First-principles data

We ran r2SCAN on Ca solute at the Σ5(310)[001] STGB in bcc Mo (solute swapped for a Mo atom 1.2 Å from the plane of the boundary, one per 0.78 nm² of boundary area) (remark: this method missed its lab check) and found that its ΔE_seg (bulk Mo substitutional reference, negative = exothermic segregation) is -0.68 eV.